{"compound": "tetragonal NaGaI₄", "space_group": "I4̄", "method": "r2SCAN+rVV10", "density [g/cm^3]": 3.83, "E_hull (compound itself excluded from the hull) [meV/atom]": 40, "cohesive energy [eV/atom]": 2.50}
{"compound": "matlockite (PbClF)", "space_group": "P4/nmm", "method": "r2SCAN meta-GGA", "high-frequency relative permittivity": 4.29, "frequency of the lowest-lying optic mode at the zone centre [cm-1]": 43, "maximum zone-center phonon frequency with LO-TO splitting [cm-1]": 352, "mean wavenumber of the polar vibrational modes [cm-1]": 71}